Q: What does Stillinger-Weber (force field) give for Cd₂HgS₃ [No. 119] (biaxially strained by +2% in the (001) plane) (remark: without LO-TO splitting)?
A: The highest optical phonon frequency at Γ is 373 1/cm.

Q: What does PET-OMat-S (machine-learned potential) give for BAlAsSb [No. 156] (remark: without LO-TO splitting)?
A: The highest optical phonon frequency at Γ is 558 1/cm.